Simulation summary

Calculations on CrNi3As2 in Ibam (on the lattice of CrPd3As2) with DFT-r2SCAN yield a nearest-neighbor distance averaged over all atoms of 2.483 angstrom and an average first-shell bond length around the Ni site of 2.627 angstrom. Calculations on tetragonal In2GaPBi2 in No. 119 (+1.2% shear strain between [001] and [110]) with DFT (LDA) yield a N(E) within ~0.2 eV of EF of 0.064 states/eV per atom, a ΔE vs. the undeformed cell of 0.374 meV/atom and a shear stress of 0.338 GPa. With DFT-r2SCAN, we obtain for orthorhombic Sc2CoAs in No. 38 (+2.4% biaxial strain in the (010) plane, other dimensions held) a nearest-neighbor distance averaged over all atoms of 2.648 angstrom, a shortest As nearest-neighbour distance of 2.536 angstrom and a maximum distance from As to its first-shell neighbors of 2.916 angstrom. Calculations on Ti4CoAl3 in Cm (-1% biaxial strain in the (001) plane) with PET-OMat-S (machine-learned potential) yield a ΔE vs. the undeformed cell of 1.409 meV/atom and an average in-plane normal stress (+ tensile, − compressive) of -1.393 GPa. With DFT (LDA), we obtain for tetragonal C5H5NO in No. 92 (at 4 GPa) a calculated E_gap of 3.06 eV. Calculations on orthorhombic TiTaRu3Al3 in No. 25 with PET-MAD-S 1.6 (machine-learned potential) yield a lowest zone-centre optic mode frequency (negative when imaginary) of -36.44 1/cm. Calculations on orthorhombic AuCu2GaTe4 in No. 25 with r2SCAN+SOC yield a N(E) within ~0.4 eV of EF of 0.516 states/eV per atom. Calculations on tetragonal CsRbIrCl4Br2 in No. 119 with MS-PBEl (remark: doubtful: it includes the strain energy of another functional's geometry) yield a formation energy from the elements of -1.07 eV atom⁻¹. With PET-OMat-S (machine-learned potential), we obtain for hexagonal CsPbCO3H in No. 187 (at 3 GPa) an atomic volume of 17.2 Å³ per atom. Calculations on tetragonal CaPdCuGa2 in No. 119 (at 7.5 GPa) with DFT-r2SCAN yield an atomic volume of 16.9 Å³ per atom. With G0W0+BSE, we obtain for Cs2GeCl3Br in I4mm a refractive index at 589 nm including excitonic effects of 2.041. Calculations on monoclinic Pt2Pd5 in No. 12 with SevenNet-l3i5 (machine-learned potential) yield a formation energy from the elements of -0.03 eV atom⁻¹. With DFT-PBEsol, we obtain for tetragonal Ti2Mo5 in No. 139 a lowest zone-centre optic mode frequency (negative when imaginary) of 73.67 1/cm. With DFT-PBEsol, we obtain for monoclinic Sc2Zr3Co2 in No. 12 (at 6 GPa) a N(E) within ~0.2 eV of EF of 1.073 states/eV per atom. Calculations on Cs2ZrBr5Cl in I4mm with PET-OMAD-S (machine-learned potential) (remark: without LO-TO splitting) yield a highest Γ-point phonon frequency of 296 1/cm. Calculations on orthorhombic Cd3SiO in No. 74 with DFT-PBEsol yield a formation energy from the elements of -0.11 eV atom⁻¹.